Simulation summary

Task: estimate the PBE result for Al3 Cu1 Pd3 Pt1 [P4mm, no. 99].
Answer: DOS within ~0.2 eV of E_F 0.396 states/eV per atom

Q: What does PW91 give for MnLi2Sn [Fm-3m]?
A: The DOS within ~0.2 eV of E_F is 0.514 states/eV per atom, the mean magnitude of the group velocity on the Fermi surface is 4.994 10⁵ m/s, the electron spin polarization in an energy window around E_F is -43.88 % and the largest atomic spin magnetic moment is 4.145 Bohr magnetons.

Q: What does SCAN give for Ag3Pd3Sn2 [Pmm2]?
A: The DOS within ~0.2 eV of E_F is 0.387 states/eV per atom.

Task: estimate the PBEsol result for Co1 Ni2 Pt2 Si4 [P3m1, no. 156] (+1% uniaxial strain along [0001]).
Answer: DOS within ~0.2 eV of E_F 0.477 states/eV per atom, ΔE vs. the undeformed cell 0.514 meV/atom and uniaxial stress (tension positive) 1.387 GPa

Task: estimate the PBEsol result for Al1 Cu1 O2 [P3m1, no. 156] (remark: doubtful).
Answer: DOS within ~0.2 eV of E_F 0.295 states/eV per atom

Task: estimate the PBE result for Fe2 Si2 Zr1 [I4/mmm, no. 139] (+1.2% biaxial strain in the (001) plane).
Answer: DOS within ~0.2 eV of E_F 0.655 states/eV per atom, ΔE vs. the undeformed cell 3.065 meV/atom and mean biaxial stress (tension positive) 3.086 GPa

Q: What does optB88-vdW give for Cd1 Cu1 [Pm-3m, no. 221] (+1.5% biaxial strain in the (001) plane)?
A: The DOS within ~0.2 eV of E_F is 0.265 states/eV per atom, the mean magnitude of the group velocity on the Fermi surface is 14.21 10⁵ m/s and the mean biaxial stress (tension positive) is 0.398 GPa.

Task: estimate the PBEsol result for Co4 Mo1 Ti1 [F-43m, no. 216] (+1.5% uniaxial strain along [111]).
Answer: DOS within ~0.2 eV of E_F 1.758 states/eV per atom, ΔE vs. the undeformed cell 2.795 meV/atom and uniaxial stress (tension positive) 5.433 GPa

Task: estimate the PBE result for Fe1 Li1 S2 [P-3m1, no. 164].
Answer: DOS within ~0.2 eV of E_F 0.841 states/eV per atom, mean magnitude of the group velocity on the Fermi surface 1.311 10⁵ m/s, electron spin polarization in an energy window around E_F -93.54 % and largest atomic spin magnetic moment 0.884 Bohr magnetons

Task: estimate the AM05 result for umangite (Cu3Se2).
Answer: DOS within ~0.2 eV of E_F 0.816 states/eV per atom

Q: What does PBE+D3(BJ) give for Al1 C1 Ga1 O1 [P3m1, no. 156] (+2.4% uniaxial strain along [0001])?
A: The DOS within ~0.2 eV of E_F is 0.089 states/eV per atom.

Task: estimate the LDA result for Co1 Se1 Te1 Y1 [P3m1, no. 156].
Answer: DOS within ~0.2 eV of E_F 0.684 states/eV per atom and mean magnitude of the group velocity on the Fermi surface 3.133 10⁵ m/s